First-principles data

At the r2SCAN meta-GGA level, an extra Tl atom in amorphous SiO2 (charge 0, mean over cells' lowest sites) (remark: this method missed its lab check; a learned potential made the glass) shows a d<sub>NN</sub> of Tl of 3.12 Å.